Computed values

Calculations on BiSbTe4 (P3m1) with r2SCAN yield an enthalpy of formation of -0.15 eV/atom.
With r2SCAN, we obtain for ZnSnTeO6 (P42nm) a high-frequency dielectric constant ε∞ (r2SCAN) of 4.19.